DFT (LDA) gives Cu₂NiCo₅ (P2/m) (remark: doubtful: it includes the strain energy of another functional's geometry) an energy of mixing ΔE_mix (reference states: Ni₃Cu and Co₃Cu, both in space group R-3m) of 11.28 meV per atom.